| Formula | Space group | System | Theory | Remark | Specific surface energy [J m-2] |
|---|---|---|---|---|---|
| ScNiAl2 | Cmcm | (001) surface, 6.6 Å film | DFT-HSE06 | doubtful: it includes the strain energy of another functional's geometry | 2.11 |
| MoPt2 | Immm | (110) facet, 11.3 Å film | DFT-PBEsol | - | 2.36 |